Simulation summary

Formula & Space group & Case & Functional & Result \\
\hline
HfPtZn2 & Fm-3m & - & r²SCAN & crystallographic density D$_x$ 13.66 g/cm3; mean nearest-neighbor separation 2.710 Å; a 6.259 Å; mean Zn-site bond distance (CN = 12) 2.850 Å \\
monoclinic Ca1 N2 O8 Sn1 & C2/m, #12 & - & MACE-MPA-0 (machine-learned potential) & softest optical mode frequency at q = 0 (negative if unstable) -71.28 1/cm \\
D022 NbGa$_3$ & - & - & r2SCAN+SOC & average DOS within approximately ±0.4 eV of the Fermi level 0.160 states/eV per atom \\
RhRuAl$_2$ & #225 & - & r²SCAN & incompressibility 222 GPa \\
Cd$_2$InN & #166 & fixed Mg$_2$InN cell & GGA-PBEsol & average DOS within approximately ±0.2 eV of the Fermi level 0.412 states/eV per atom; Fermi-surface average of v$_F$ 4.730 10⁵ m/s; intraband plasma frequency ω$_p$ (isotropic average) 5.309 eV; Drude plasma frequency for light polarized in the basal plane 5.960 eV; product of resistivity and electron mean free path, averaged over directions 14.17 10⁻¹⁶ Ω m²; ab-plane ρ × λ 11.64 10⁻¹⁶ Ω m² \\
ReRh$_2$ & #63 & -2% biaxial strain parallel to (010) & r²SCAN & average DOS within approximately ±0.2 eV of the Fermi level 0.579 states/eV per atom; E(ε) − E(0) 24.61 meV/atom; average in-plane stress (σ$_{xx}$ + σ$_{yy}$)/2 (tensile > 0) -14.71 GPa \\
CdMg2STe2 & C222 & - & GGA-PBEsol & softest optical mode frequency at q = 0 (negative if unstable) 14.39 1/cm \\
MgIn$_2$SnAs$_4$ & #121 & +1.5% biaxial strain parallel to (001) & CHGNet 0.3.0 (machine-learned potential) & mean atomic volume 29 A^3/atom \\